LAK on r2SCAN geometries predicts that an O atom (bonded to 3 In and 1 Zn at 2.01 to 2.21 Å) in In-Ga-Zn oxide (amorphous, 1:1:4 metal atomic ratio) (no defects, quench #4) (remark: such values missed their lab check; a learned potential made the glass) has a ¹⁷O quadrupole coupling constant (C_Q) of 1.60 MHz. HSE gives N on O's site next to interstitial H in monoclinic HfO2 (space group P21/c) (charge +1, spin 1/2, on the O site with 3 Hf at a mean 2.08 Å, about C1 symmetry, nucleus: O with 4 Hf at 2.15 to 2.29 Å, 2.57 Å from the atom with the most spin) (remark: this charge is never the stable one) a net p-electron spin within the atom's projector augmented-wave sphere of 0.031 electrons. HSE06 on r2SCAN geometries predicts that an O atom (bonded to 2 In, 1 Ga and 1 Zn at 1.96 to 2.19 Å) in amorphous In-Ga-Zn oxide (In:Ga:Zn = 3:2:1) (defect-free, quenched sample 2) (remark: such values missed their lab check; a learned potential made the glass) has a ¹⁷O quadrupole coupling constant (C_Q) of 1.87 MHz. RPBE predicts that Ru2Al3 (space group I4/mmm) (remark: not checked against measurements) has a resistivity–mean free path product for transport along a, constant-λ approximation of 14.1 ×10⁻¹⁶ Ω m², a ρ₀λ product along c (constant mean free path approximation) of 32.3 ×10⁻¹⁶ Ω m² and a directionally averaged resistivity–mean free path product, constant-λ approximation of 17.3 ×10⁻¹⁶ Ω m².